DFT results

Ag-Zn-Ga compound AgZn4Ga [C2/m, No. 12]
functional: r2SCAN meta-GGA
mean Bader basin volume (Ag): 18.6 Å³
mean Bader basin volume (Zn): 14.6 Å³
mean Bader basin volume (Ga): 16.7 Å³

La4Bi2Te (lanthanum bismuth telluride) [I-42d, No. 122]
functional: r2SCAN+rVV10
mean Bader basin volume (La): 26.5 Å³
mean Bader basin volume (Bi): 43.0 Å³
mean Bader basin volume (Te): 40.1 Å³

UHfN2 [R-3m]
functional: r2SCAN meta-GGA
mean Bader basin volume (U): 17.9 Å³
mean Bader basin volume (Hf): 10.8 Å³
mean Bader basin volume (N): 11.8 Å³

Hf-Mn-Pt compound HfMn4Pt15 [P4/mmm, No. 123]
functional: r2SCAN meta-GGA
mean Bader basin volume (Hf): 11.1 Å³
mean Bader basin volume (Mn): 9.6 Å³
mean Bader basin volume (Pt): 16.9 Å³